formula	symmetry	functional	result
triclinic Cs2P	P-1, No. 2	r²SCAN+rVV10	net magnetic moment μ 0.2 μB/atom
orthorhombic Co2Se2ICl	Pmm2, No. 25	r²SCAN+rVV10	DOS(EF) 0.12 per eV per atom